Calculated properties

half-Heusler VCoSb, spins parallel
functional: HSE06
max. atomic spin moment m$_s$: 2.011 Bohr magnetons

MgVI4 (C2/m), spins parallel
functional: HSE06+D3(BJ)
max. atomic spin moment m$_s$: 2.694 Bohr magnetons

NaTbO$_2$ (C2/m), P2/m order with 50% unlike pairs
functional: HSE06
max. atomic spin moment m$_s$: 5.881 Bohr magnetons

Cs$_2$LiMnH$_6$ (P-3m1)
functional: PBEsol+SOC
max. atomic spin moment m$_s$: 2.052 Bohr magnetons

ZnCuMo2O8 (P-1), at 16 GPa
functional: PBEsol+SOC
max. atomic spin moment m$_s$: 0.515 Bohr magnetons
maximum absolute m$_{orb}$ over all atomic sites: 0.050 Bohr magnetons

stibivanite-2M (Sb$_2$VO$_5$), spins ferromagnetic
functional: HSEsol
max. atomic spin moment m$_s$: 1.052 Bohr magnetons

CsMnFeCl6 (P312)
functional: PBEsol
remark: not the ground state
max. atomic spin moment m$_s$: 4.159 Bohr magnetons

C$_{32}$H$_{22}$CuN$_8$O$_4$S$_4$ (P1)
functional: rVV10+SOC
max. atomic spin moment m$_s$: 0.328 Bohr magnetons
maximum absolute m$_{orb}$ over all atomic sites: 0.014 Bohr magnetons